Q: What does PBEsol on HSE06 geometries give for interstitial Nb in diamond cubic Si (Fd-3m) (charge +2, spin 3/2, about Td symmetry, nucleus: Si with 4 Si at 2.35 to 2.36 Å, 5.96 Å from the atom with the most spin, mean of 12 alike) (remark: sensitive to the k-mesh; the isotropic part lacks core polarization)?
A: The ²⁹Si isotropic hyperfine coupling constant is -2.13 MHz and the ²⁹Si anisotropic hyperfine parameter b (with A∥ = a + 2b) is -0.42 MHz.

Q: What does HSE06 give for a nitrogen self-interstitial (N_i) in β-trisilicon tetranitride (P63/m) (charge +2, spin 1/2, about Cs symmetry, nucleus: Si with 4 N at 1.67 to 1.74 Å, 1.74 Å from the atom with the most spin) (remark: the isotropic part lacks core polarization)?
A: The ²⁹Si isotropic hyperfine coupling constant is 5.20 MHz and the ²⁹Si anisotropic hyperfine parameter b (with A∥ = a + 2b) is -0.85 MHz.

Task: estimate the PBEsol on HSE06 geometries result for B on Si's site next to Mg on Si's site in α-quartz SiO2 (P3221) (charge -2, spin 1/2, about C1 symmetry, nucleus: Si with 4 O at 1.59 to 1.63 Å, 3.09 Å from the atom with the most spin) (remark: the isotropic part lacks core polarization).
Answer: ²⁹Si isotropic hyperfine coupling constant 2.06 MHz and ²⁹Si anisotropic hyperfine parameter b (with A∥ = a + 2b) -0.56 MHz

Task: estimate the PBEsol on HSE06 geometries result for an interstitial oxygen atom next to a silicon-site vacancy (O_i–V_Si) in 4H-carborundum (4H polytype, charge -1, spin 1/2, on the hexagonal site of Si, about Cs symmetry, nucleus: Si with 4 C at 1.84 to 1.90 Å, 1.84 Å from the atom with the most spin) (remark: the isotropic part lacks core polarization).
Answer: ²⁹Si isotropic hyperfine coupling constant 19.4 MHz and ²⁹Si anisotropic hyperfine parameter b (with A∥ = a + 2b) 0.22 MHz